Computed values

Calculations on In3GaP4 (R3m) (-0.8% biaxial strain in the (0001) plane) with PBEsol yield a CBM effective mass of 0.07 m0.
Calculations on ZrHfSn$_{2}$O$_{6}$ (P4/mmm, no. 123) with MACE-MPA-0 (machine-learned potential) yield a lowest optical-branch frequency at the BZ center (negative for an imaginary mode) of -175.1 cm^-1.
Calculations on ferroelectric NaNO$_{2}$ with PBEsol yield a static dielectric constant of 5.0. Measurements on it find a static permittivity of 8 (298 K, at 1 kHz).
With LDA, we obtain for Ta$_{3}$VSi$_{4}$ (Pmm2, no. 25) an enthalpy of formation of -0.35 eV/atom.
Calculations on Cs3NbAl2C3 (P-62m) with SevenNet-l3i5 (machine-learned potential) yield an atomic volume of 22.5 Å^3/atom.
Calculations on Al$_{2}$GaNAs$_{2}$ (Imm2, no. 44) with PBE yield a cell length a of 3.792 angstrom, a unit-cell edge length b of 11.35 angstrom, a unit-cell parameter c of 5.219 angstrom, a crystal density of 4.250 g cm⁻³ and an average nearest-neighbour interatomic distance of 2.121 angstrom.
Calculations on Bi₂FeAlO₆ (R3̄) with PBEsol (remark: doubtful) yield a CBM effective mass of 3.66 m0.
With PBE, we obtain for Pb2ZrTiO6 (Pmm2) an atomic volume of 14.0 Å^3/atom.